[vdW-DF2] MgZnSe2 (P3m1) (remark: without LO-TO splitting): highest optical phonon frequency at Γ = 282 cm-1
[PBEsol] ordered Sn0.25Ge0.75Te (R-3m, rhombohedral) (remark: without LO-TO splitting): highest optical phonon frequency at Γ = 159 cm-1
[PBE] Nb5 Zr1 (P2/m, monoclinic) (remark: without LO-TO splitting): highest optical phonon frequency at Γ = 169 cm-1
[MACE-MPA-0 (machine-learned potential)] La1 Li4 Rb1 (P6/mmm, hexagonal), -2% uniaxial strain along [0001] (remark: without LO-TO splitting): highest optical phonon frequency at Γ = 263 cm-1
[SevenNet-l3i5 (machine-learned potential)] As2 Cd1 Sr1 Zn1 (P3m1, trigonal), +3% biaxial strain in the (0001) plane, other dimensions held (remark: without LO-TO splitting): highest optical phonon frequency at Γ = 154 cm-1
[PET-MAD-S 1.6 (machine-learned potential)] ordered SnS0.2Te0.8 (I4/mmm, tetragonal) (remark: without LO-TO splitting): highest optical phonon frequency at Γ = 151 cm-1
[PBE] CsMgBr3 (P63/mmc), on the lattice of CsCdBr3 (remark: without LO-TO splitting): highest optical phonon frequency at Γ = 285 cm-1
[PET-OMat-S (machine-learned potential)] ordered InSe0.5S0.5, nanosheet, +1.2% biaxial strain in its plane (remark: without LO-TO splitting): highest optical phonon frequency at Γ = 250 cm-1